| crystal | space group | case | method | result | measured |
|---|---|---|---|---|---|
| Ge2N2O | Cmc21 | - | PBEsol | lowest optical phonon at the zone centre (negative if imaginary) 136.3 cm⁻¹; mean electronic relative permittivity 4.159; long-wavelength refractive index (mean over directions) 2.039 | Ge2N2O (phase not stated): refractive index = 1.8 (film, GeO2 layer nitrided by long ammonia anneal) |
| K2Zn2AsSb | P-6m2 | - | PET-OMat-S (machine-learned potential) | lowest optical phonon at the zone centre (negative if imaginary) 39.10 cm⁻¹ | - |
| ordered Ba₀.₅Ca₀.₅Eu₂ | P4/mmm | - | r2SCAN | lowest optical phonon at the zone centre (negative if imaginary) 24.54 cm⁻¹ | - |
| SiC (silicon carbide) | Imm2 | at 4 GPa | PET-MAD-S 1.6 (machine-learned potential) | lowest optical phonon at the zone centre (negative if imaginary) 334.5 cm⁻¹; mean lattice thermal conductivity at 300 K 247.6 W/(m K); mean lattice thermal conductivity at 300 K with a single isotope of each element 266.0 W/(m K) | SiC (6H, P63mc): thermal conductivity = 4.9 W/(cm K) (293 K, doping 1e17 cm-3) |
| ScZrP₂ | P4/mmm | - | HSE06 | lowest optical phonon at the zone centre (negative if imaginary) 141.1 cm⁻¹ | - |
| ordered HgSn₀.₅Si₀.₅As₂ | I-4 | -1% biaxial strain in the (001) plane | SG4 | lowest optical phonon at the zone centre (negative if imaginary) 18.30 cm⁻¹ | - |
| AlNbO4 | I41md | +1.5% shear strain between [001] and [100] | r2SCAN | lowest optical phonon at the zone centre (negative if imaginary) 76.84 cm⁻¹ | - |
| CsBaP | P4/nmm | - | PBEsol | lowest optical phonon at the zone centre (negative if imaginary) 22.56 cm⁻¹ | - |